First-principles data

## GeSi3O8 (P2/m), biaxially strained by +2% in the (001) plane, cell otherwise fixed
GLLB-SC results
electron effective mass: 0.46 m_e

## Ba2Ta2O7 (Fd-3m)
revTPSS results
electron effective mass: 0.80 m_e